rhombohedral lanthanum aluminium oxide (space group R-3c, no. 167), Va_O-N_O associate / HSE06 / metastable (4+/3+) CTL above the VBM: 0.87 eV / metastable (4+/3+) CTL below the CBM: 4.59 eV